We ran vdW-DF3-opt2 on a film, in (110) orientation, of Al1 Au2 (approx. thickness 8 Å, In instead of the outermost Al) and found that its density of states N(E) averaged over approximately EF ± 0.2 eV is 0.339 states/eV per atom.
When the (10-10) facet of Ag1 In3 La3 Rh2 in P-62m (13.1 Å thick) is calculated with DFT (PBEsol), the density of states N(E) averaged over approximately EF ± 0.2 eV is 0.651 states/eV per atom.
When Ge2 Ni1 Ti1 in P4/nmm is calculated with HISS, the density of states N(E) averaged over approximately EF ± 0.2 eV is 0.464 states/eV per atom.
When the (010) facet of Ag3 F2 Se1 in Immm (5.2 Å thick) is calculated with hybrid DFT (HSE06), the density of states N(E) averaged over approximately EF ± 0.2 eV is 0.185 states/eV per atom.
When the (110) facet of Al1 Ir2 W1 in P4/mmm (8.0 Å thick) is calculated with DFT (r2SCAN), the density of states N(E) averaged over approximately EF ± 0.2 eV is 0.610 states/eV per atom.
When the (11-20) surface of SrMgZn in P-6m2 (12.0 Å film) is calculated with hybrid DFT (HSE06) (remark: doubtful), the density of states N(E) averaged over approximately EF ± 0.2 eV is 0.567 states/eV per atom.
When the (100) facet of P2 Pd1 Rh1 Sr1 in I-4m2 (8.3 Å thick) is calculated with DFT (PBEsol), the density of states N(E) averaged over approximately EF ± 0.2 eV is 0.488 states/eV per atom.
We ran hybrid DFT (HSE06) on a film, in (110) orientation, of Ag4 Au1 (≈9-Å-thick layer, film plane {210} in the underlying cubic frame, outermost Ag exchanged for In) (remark: doubtful) and found that its density of states N(E) averaged over approximately EF ± 0.2 eV is 0.366 states/eV per atom.
We ran DFT (PBEsol) on the (10-10) surface of Sc2BiSe in R-3m (4.6 Å film) and found that its density of states N(E) averaged over approximately EF ± 0.2 eV is 0.545 states/eV per atom.
We ran r2SCAN+SOC on Ag1 In5 Mg4 in P4/mmm and found that its density of states N(E) averaged over approximately EF ± 0.2 eV is 0.319 states/eV per atom.
When the (110) surface of YIrGe in Pnma (3.6 Å film) is calculated with r2SCAN+SOC, the density of states N(E) averaged over approximately EF ± 0.2 eV is 0.482 states/eV per atom.
When Mg1 Nb1 Zn2 in P4/mmm is calculated with DFT (LDA), the density of states N(E) averaged over approximately EF ± 0.2 eV is 0.324 states/eV per atom and the Fermi velocity averaged over the Fermi surface is 5.546 10⁵ m/s.
When B1 Ga1 In1 Sb3 in Imm2 is calculated with DFT (PBEsol), the density of states N(E) averaged over approximately EF ± 0.2 eV is 0.089 states/eV per atom, the arithmetic mean of the Voigt and Reuss shear moduli is 28.57 GPa, the Young's modulus (Voigt–Reuss–Hill average) is 73.76 GPa, the ν_VRH is 0.291, the estimated Vickers hardness (empirical correlation) is 4.314 GPa and the speed of sound (longitudinal, polycrystalline) is 4.062 km s⁻¹.
When a 2D slab of Hf2 Nb1 S8 Zr1 in Pm (layer number N = 1) is calculated with HSE06+D3(BJ), the density of states N(E) averaged over approximately EF ± 0.2 eV is 0.209 states/eV per atom.
When the (110) facet of Au1 Sc4 Se3 in P2/c (9.8 Å thick) is calculated with HISS, the density of states N(E) averaged over approximately EF ± 0.2 eV is 0.420 states/eV per atom.
When the (010) facet of Al1 Ni2 Pt3 in Cmmm (17.4 Å thick) is calculated with DFT (r2SCAN), the density of states N(E) averaged over approximately EF ± 0.2 eV is 0.779 states/eV per atom, the spin polarization ratio near the Fermi energy is -60.33 % and the max. atomic spin moment ms is 1.167 μ_B.